- wurtzite AlN (P63mc), C on N's site next to Li on Al's site, in its lowest form at each charge: DD-r²SCAN (remark: the pair may not be bound; not checked against measurements) relaxation volume for q = -3, EF at the VBM 9.9 Å3, trace of the relaxation volume tensor for q = -3, EF at the CBM -11.2 Å3, biaxial strain coefficient of the formation energy ((001) plane, tensile strain positive) in charge state -3, Fermi energy at the valence-band maximum -632 meV/%, linear coefficient of E_f(ε) for uniaxial stress in the [100] direction, ε > 0 in tension, charge state -3, εF at the VBM -225 meV/%
- B2 ruthenium monoaluminide (Pm-3m), point defect P_Al: RPBE (remark: not checked against measurements) defect relaxation volume -3.3 Å3, rate of change of formation energy with (001) in-plane biaxial tensile strain 42 meV/%, ∂E_form/∂ε for [100] uniaxial loading with free lateral relaxation, tensile strain positive 14 meV/%
- α-aluminum(III) oxide (R-3c), point defect P_Al, minimum-energy configuration at every charge state: hybrid DFT (HSE06) (remark: not checked against measurements) V_rel (q = 0) 7.3 Å3, dE_f/dε for biaxial strain in the (001) plane, tension positive, q = 0 -73 meV/%, slope of defect formation energy vs. axial tensile strain, uniaxial stress in the [100] direction, q = 0 -26 meV/%
- 3C-carborundum, point defect Mn_Si, minimum-energy configuration at every charge state: DD-r²SCAN (remark: not checked against measurements) V_rel (q = 0) 3.1 Å3, minimum dE_f/dε over defect orientations for biaxial tensile strain in the (001) plane, charge state 0 -103 meV/%, maximum dE_f/dε over defect orientations for biaxial tensile strain in the (001) plane, charge state 0 21 meV/%, minimum ∂E_form/∂ε over orientations, uniaxial tension along [110] with lateral relaxation, charge state 0 -55 meV/%, highest slope of formation energy vs. tensile strain among defect orientations, uniaxial stress along [110], charge 0 11 meV/%
- rutile germanium(IV) oxide (P4_2/mnm), point defect Al_Ge, minimum-energy configuration at every charge state: hybrid DFT (HSE06) (remark: not checked against measurements) V_rel (q = 0) 0.7 Å3
- ferroelectric orthorhombic hafnium(IV) oxide, point defect Cr_i, lowest-energy state along the hop path: DFT (PBEsol) (remark: not checked against measurements) relaxation volume for q = +3, EF at the VBM 16.8 Å3, trace of the relaxation volume tensor for q = +3, EF at the CBM 22.3 Å3
- Ag (Fm-3m), Ga on Ag's site at the intrinsic stacking fault on (111): r²SCAN (VASP) relaxation volume far from the fault -1.5 Å3
- beta-Ga2O3 (C2/m), Zr on Ga's site, in its lowest form at each charge: hybrid DFT (HSE06) (remark: not checked against measurements) relaxation volume for q = +1, EF at the VBM 8.3 Å3, trace of the relaxation volume tensor for q = +1, EF at the CBM 15.7 Å3, biaxial strain coefficient of the formation energy ((001) plane, tensile strain positive) in charge state +1, Fermi energy at the valence-band maximum -137 meV/%, linear coefficient of E_f(ε) for uniaxial stress in the [100] direction, ε > 0 in tension, charge state +1, εF at the VBM -23 meV/%
- GaN (gallium mononitride), nearest-neighbor As_N–v_Ga pair, minimum-energy configuration at every charge state: DD-r²SCAN (remark: not checked against measurements) relaxation volume for q = -3, EF at the VBM 14.1 Å3, trace of the relaxation volume tensor for q = -3, EF at the CBM -4.0 Å3, biaxial strain coefficient of the formation energy ((001) plane, tensile strain positive) in charge state -3, Fermi energy at the valence-band maximum -186 meV/%, strain derivative of the defect formation energy for uniaxial stress along [100] (tensile strain positive), charge state -3, EF at the VBM, minimum over defect orientations -82 meV/%, upper limit over orientations of the formation energy vs. tensile strain slope, uniaxial stress along [100], charge -3, Fermi energy at the valence band edge -53 meV/%
- Mo (Im-3m), Mg on Mo's site: DFT (r2SCAN) (remark: the same calculation in PBEsol missed its lab check) defect relaxation volume 0.7 Å3, rate of change of formation energy with (110) in-plane biaxial tensile strain -13 meV/%, ∂E_form/∂ε for [100] uniaxial loading with free lateral relaxation, tensile strain positive -6 meV/%
- alpha-moly disilicide, point defect Ir_Mo: RPBE (remark: not checked against measurements) defect relaxation volume -0.2 Å3, rate of change of formation energy with (001) in-plane biaxial tensile strain -40 meV/%, ∂E_form/∂ε for [100] uniaxial loading with free lateral relaxation, tensile strain positive -15 meV/%
- tetragonal Al3Hf (I4/mmm), point defect Hf_Al, 4d Wyckoff site of Al, TiAl3 structure type, Pearson symbol tI8: DFT (r2SCAN) point-defect relaxation volume from a 256-site supercell calculation 9.7 Å3, minimum interatomic distance between the defect atom and Al 2.85 Å, net atomic charge of the Hf defect atom from Bader analysis 0.69 e
- orthorhombic TiSi2 (titanium disilicide) (Fddd), point defect Sn_Ti, a < b < c: DFT (r2SCAN) point-defect relaxation volume from a 192-site supercell calculation 11.4 Å3, minimum interatomic distance between the defect atom and Si 2.74 Å, net atomic charge of the Sn defect atom from Bader analysis 0.22 e
- ZnO (zinc monoxide), nearest-neighbor F_O–N_O pair, minimum-energy configuration at every charge state: hybrid DFT (HSE06) (remark: not checked against measurements) V_rel (q = 0) 5.6 Å3, dE_f/dε for biaxial strain in the (001) plane, tension positive, q = 0 -57 meV/%, minimum ∂E_form/∂ε over orientations, uniaxial tension along [100] with lateral relaxation, charge state 0 -17 meV/%, highest slope of formation energy vs. tensile strain among defect orientations, uniaxial stress along [100], charge 0 -13 meV/%
- CuAu-type In0.5Ga0.5As, nearest-neighbor v_As–H_i pair, ordered alloy, ground-state structure in each charge state: DD-r²SCAN (remark: not checked against measurements) relaxation volume for q = +2, EF at the VBM 8.1 Å3, trace of the relaxation volume tensor for q = +2, EF at the CBM 40.1 Å3, biaxial strain coefficient of the formation energy ((001) plane, tensile strain positive) in charge state +2, Fermi energy at the valence-band maximum -80 meV/%, minimum strain derivative of the defect formation energy over orientations, uniaxial tension along [100] of the tetragonal cell, charge state +2, Fermi level at the VBM -105 meV/%, max ∂E_form/∂ε for uniaxial stress along tetragonal [100], tension positive, maximum taken over orientations, charge state q = +2, εF = VBM 26 meV/%
- C (Fd-3m), As on C's site next to Mg on C's site, in its lowest form at each charge: hybrid DFT (HSE06) V_rel (q = 0) 18.4 Å3, dE_f/dε for biaxial strain in the (001) plane, tension positive, q = 0 -952 meV/%, minimum ∂E_form/∂ε over orientations, uniaxial tension along [110] with lateral relaxation, charge state 0 -618 meV/%, highest slope of formation energy vs. tensile strain among defect orientations, uniaxial stress along [110], charge 0 -325 meV/%
- bixbyite diindium trioxide, point defect Li_In, minimum-energy configuration at every charge state: hybrid DFT (HSE06) (remark: not checked against measurements) relaxation volume for q = -2, EF at the VBM 0.8 Å3, trace of the relaxation volume tensor for q = -2, EF at the CBM -11.1 Å3, lowest (most negative or least positive) strain derivative of the formation energy among defect orientations, (001) biaxial tension, charge state -2, Fermi level at the valence band maximum -13 meV/%, upper bound over defect orientations of the formation energy change per unit tensile biaxial strain in the (001) plane, charge -2, Fermi level at VBM -5 meV/%, strain derivative of the defect formation energy for uniaxial stress along [110] (tensile strain positive), charge state -2, EF at the VBM, minimum over defect orientations -9 meV/%, upper limit over orientations of the formation energy vs. tensile strain slope, uniaxial stress along [110], charge -2, Fermi energy at the valence band edge 4 meV/%
- tetragonal W5Si3 (pentatungsten trisilicide) (I4/mcm), point defect Cl_Si, Si at the 8h position: DFT (r2SCAN) point-defect relaxation volume from a 192-site supercell calculation 5.4 Å3, minimum interatomic distance between the defect atom and W 2.36 Å, off-center displacement of the Cl defect atom 0.62 Å, net atomic charge of the Cl defect atom from Bader analysis -0.83 e
- cubic Au (gold) (Fm-3m), Au-site Cu at the (111) ISF: r²SCAN (VASP) relaxation volume far from the fault -4.8 Å3
- Ru (P63/mmc), P on Ru's site: DFT (r2SCAN) point-defect relaxation volume from a 216-site supercell calculation -1.4 Å3, minimum interatomic distance between the defect atom and Ru 2.63 Å, net atomic charge of the P defect atom from Bader analysis -0.38 e
- alpha-quartz silicon(IV) oxide, point defect Fe_Si, minimum-energy configuration at every charge state: hybrid DFT (HSE06) (remark: not checked against measurements) relaxation volume for q = -1, EF at the VBM 14.3 Å3, trace of the relaxation volume tensor for q = -1, EF at the CBM -2.5 Å3
- monoclinic InGaZnO4 (indium gallium zinc oxide) (P2/m), nearest-neighbor F_O–Li_Zn pair, ordered cations, ground-state configuration in each charge state: hybrid DFT (HSE06) (remark: not checked against measurements) relaxation volume for q = +1, EF at the VBM 2.0 Å3, trace of the relaxation volume tensor for q = +1, EF at the CBM 5.7 Å3
- cubic AuAl2 (gold dialuminide) (Fm-3m), point defect H_i, another low-energy site, H coordinated by 1 Au and 2 Al, 1.56 Å from the closest ideal Al lattice site: DFT (r2SCAN) (remark: rough, from a coarse k-mesh) defect relaxation volume 4.3 Å3
- GaAs (gallium monoarsenide), nearest-neighbor Al_Ga–v_Ga pair, lowest-energy state along the hop path: hybrid DFT (HSE06) (remark: a rival form or path lies close; the same calculation in r2SCAN missed its lab check) relaxation volume for q = -3, EF at the VBM -13.7 Å3, trace of the relaxation volume tensor for q = -3, EF at the CBM -69.9 Å3
- diamond cubic Si (Fd-3m), interstitial Mg, in its lowest form at each charge: DD-r²SCAN relaxation volume for q = +1, EF at the VBM 12.2 Å3, trace of the relaxation volume tensor for q = +1, EF at the CBM 9.4 Å3, biaxial strain coefficient of the formation energy ((001) plane, tensile strain positive) in charge state +1, Fermi energy at the valence-band maximum -95 meV/%, linear coefficient of E_f(ε) for uniaxial stress in the [110] direction, ε > 0 in tension, charge state +1, εF at the VBM -44 meV/%
- tetragonal rutile tin(IV) oxide, point defect In_Sn, minimum-energy configuration at every charge state: hybrid DFT (HSE06) (remark: not checked against measurements) relaxation volume for q = -1, EF at the VBM 4.9 Å3, trace of the relaxation volume tensor for q = -1, EF at the CBM -3.9 Å3, biaxial strain coefficient of the formation energy ((001) plane, tensile strain positive) in charge state -1, Fermi energy at the valence-band maximum -73 meV/%, linear coefficient of E_f(ε) for uniaxial stress in the [100] direction, ε > 0 in tension, charge state -1, εF at the VBM -15 meV/%
- wurtzite beryllium monoxide (P6_3mc), nearest-neighbor v_Be–H_i pair, minimum-energy configuration at every charge state: hybrid DFT (HSE06) (remark: not checked against measurements) V_rel (q = 0) 2.6 Å3, dE_f/dε for biaxial strain in the (001) plane, tension positive, q = 0 -77 meV/%, minimum ∂E_form/∂ε over orientations, uniaxial tension along [100] with lateral relaxation, charge state 0 -45 meV/%, highest slope of formation energy vs. tensile strain among defect orientations, uniaxial stress along [100], charge 0 -21 meV/%
- tetragonal HfSiO4 (hafnium(IV) silicate) (I4_1/amd), nearest-neighbor P_Si–H_i pair, minimum-energy configuration at every charge state: hybrid DFT (HSE06) (remark: not checked against measurements) relaxation volume for q = -2, EF at the VBM 7.5 Å3, trace of the relaxation volume tensor for q = -2, EF at the CBM -0.4 Å3, biaxial strain coefficient of the formation energy ((001) plane, tensile strain positive) in charge state -2, Fermi energy at the valence-band maximum -4 meV/%, strain derivative of the defect formation energy for uniaxial stress along [100] (tensile strain positive), charge state -2, EF at the VBM, minimum over defect orientations -15 meV/%, upper limit over orientations of the formation energy vs. tensile strain slope, uniaxial stress along [100], charge -2, Fermi energy at the valence band edge 11 meV/%
- θ-TaN (P-6m2), Ti on Ta's site next to a vacancy of Ta, in the lowest form on its migration path: DFT (r2SCAN) (remark: not checked against measurements) defect relaxation volume -5.3 Å3, on-site magnetic moment of the solute 0.0 Bohr magnetons, change in total magnetic moment due to the defect 0.7 Bohr magnetons
- rock-salt TiC (Fm-3m), Re on Ti's site: DFT (r2SCAN) (remark: not checked against measurements) defect relaxation volume -1.7 Å3, rate of change of formation energy with (001) in-plane biaxial tensile strain 42 meV/%, ∂E_form/∂ε for [100] uniaxial loading with free lateral relaxation, tensile strain positive 17 meV/%
- B20 cobalt monosilicide (P2_13), point defect Ag_Co: RPBE (remark: not checked against measurements) defect relaxation volume 9.3 Å3, rate of change of formation energy with (001) in-plane biaxial tensile strain -145 meV/%, ∂E_form/∂ε for [100] uniaxial loading with free lateral relaxation, tensile strain positive -52 meV/%
- Ge (germanium), point defect N_Ge, minimum-energy configuration at every charge state: hybrid DFT (HSE06) V_rel (q = 0) -23.4 Å3, dE_f/dε for biaxial strain in the (001) plane, tension positive, q = 0 137 meV/%, slope of defect formation energy vs. axial tensile strain, uniaxial stress in the [110] direction, q = 0 67 meV/%